Simulation summary

Q: What does HSEsol give for the As3Ga2In (1 0 0) surface (Imm2, no. 44) (film 6.1 angstroms in thickness)?
A: The theoretical minimum direct energy gap is 1.297 eV.

Task: estimate the PBEsol result for CSi8Sn3 (Cm, no. 8).
Answer: isotropic aggregate VS 3.678 km s⁻¹ and Debye characteristic temperature from elastic data 440.1 K